r²SCAN+U run on CdFeSc4O8 [F-43m] finished: E_f = -3.19 eV atom⁻¹
PBE run on cubic intermetallic MgNi2Ga [Fm-3m] finished: cell volume per atom = 13.0 Å³/atom
r2SCAN run on rhombohedral copper rhodium oxide Cu3Rh4O8 [R-3m] finished: cell volume per atom = 12.5 Å³/atom
PBE run on tetragonal B3PrSi [I-4m2] finished: cell volume per atom = 13.3 Å³/atom